DFT results

At the r2SCAN+rVV10 on rescaled rev-vdW-DF2 geometries level, Ta in place of one Nb atom 2.2 Å below the Nb(110) surface (remark: the same calculation in rev-vdW-DF2 missed its lab check on pure metals) shows a Ta-for-Nb substitution energy vs. solid tantalum and niobium of -0.05 eV and an E_seg (vs. equivalent site 4.6 Å deep, negative when this site is preferred) of -0.02 eV.
At the RPBE on rescaled rev-vdW-DF2 geometries level, Cl in place of one Zr atom 4.3 Å below the Si-terminated ZrSi2(021) surface (axes c < a < b, Cl relaxes off the site) (remark: the same calculation in rev-vdW-DF2 missed its lab check on pure metals) shows a Cl-for-Zr substitutional energy with μ(Cl) = E(HCl, gas) − ½E(H2, gas) and μ(Zr) = E(solid Zr) per atom of 6.41 eV and an E_seg (vs. equivalent site 4.6 Å deep, negative when this site is preferred) of 0.65 eV.